We ran DD-RSH-CAM on Sb at the Dy position in cubic Dy2O3 (at the 8a Wyckoff position with 6 O nearest neighbours, average distance 2.28 Å) and found that its distance from the Sb atom to its nearest neighbour, O (charge +2) is 2.00 Å, its displacement of the Sb atom from the lattice site (charge +2) is 0.00 Å, its distance from the Sb atom to its nearest neighbour, O (charge 0) is 2.07 Å, its displacement of the Sb atom from the lattice site (charge 0) is 0.07 Å, its distance from the Sb atom to its nearest neighbour, O (charge -2) is 2.21 Å and its displacement of the Sb atom from the lattice site (charge -2) is 0.83 Å.
We ran DD-RSH-CAM on Sb on Al's site in alpha-Al2O3 (R-3c) and found that its distance from the Sb atom to its nearest neighbour, O (charge +2) is 1.91 Å, its displacement of the Sb atom from the lattice site (charge +2) is 0.02 Å, its distance from the Sb atom to its nearest neighbour, O (charge 0) is 2.11 Å, its displacement of the Sb atom from the lattice site (charge 0) is 0.26 Å, its distance from the Sb atom to its nearest neighbour, O (charge -1) is 2.06 Å and its displacement of the Sb atom from the lattice site (charge -1) is 0.61 Å.
When Sb at the Zn position in ordered inverse spinel Zn2SnO4 (P4122, no. 91) (substitutional on Wyckoff letter c (multiplicity 4), oxygen coordination number 4, mean neighbour distance 1.99 Å) is calculated with DD-RSH-CAM, the distance from the Sb atom to its nearest neighbour, O (charge +3) is 1.86 Å, the displacement of the Sb atom from the lattice site (charge +3) is 0.01 Å, the distance from the Sb atom to its nearest neighbour, O (charge +1) is 2.06 Å and the displacement of the Sb atom from the lattice site (charge +1) is 0.02 Å.
When Sb at the In position in ZnInGaO4 (R3m, no. 160) is calculated with r2SCAN meta-GGA (remark: this charge state isn't settled), the distance from the Sb atom to its nearest neighbour, O (charge +1) is 2.11 Å and the displacement of the Sb atom from the lattice site (charge +1) is 0.04 Å.
When Sb on Ge's site in rutile GeO2 (P42/mnm) is calculated with DD-RSH-CAM, the distance from the Sb atom to its nearest neighbour, O (charge +1) is 1.94 Å and the displacement of the Sb atom from the lattice site (charge +1) is 0.00 Å.
When Sb at the Si position in α-quartz SiO2 is calculated with r2SCAN meta-GGA, the distance from the Sb atom to its nearest neighbour, O (charge +1) is 1.85 Å, the displacement of the Sb atom from the lattice site (charge +1) is 0.07 Å, the distance from the Sb atom to its nearest neighbour, O (charge 0) is 1.92 Å, the displacement of the Sb atom from the lattice site (charge 0) is 0.32 Å, the distance from the Sb atom to its nearest neighbour, O (charge -1) is 2.02 Å and the displacement of the Sb atom from the lattice site (charge -1) is 0.74 Å.
When Sb on Zr's site in Pb2ZrTiO6 (R3m) is calculated with r2SCAN meta-GGA, the distance from the Sb atom to its nearest neighbour, O (charge +1) is 1.95 Å and the displacement of the Sb atom from the lattice site (charge +1) is 0.14 Å.
We ran DD-RSH-CAM on Sb on Nb's site in ferroelectric LiNbO3 (R3c) (remark: this charge state isn't settled) and found that its distance from the Sb atom to its nearest neighbour, O (charge +4) is 1.88 Å, its displacement of the Sb atom from the lattice site (charge +4) is 0.22 Å, its distance from the Sb atom to its nearest neighbour, O (charge +3) is 1.88 Å, its displacement of the Sb atom from the lattice site (charge +3) is 0.17 Å, its distance from the Sb atom to its nearest neighbour, O (charge 0) is 1.93 Å and its displacement of the Sb atom from the lattice site (charge 0) is 0.10 Å.